WMo6 [R-3] / r²SCAN / DOS within ~0.2 eV of EF: 0.549 states/eV per atom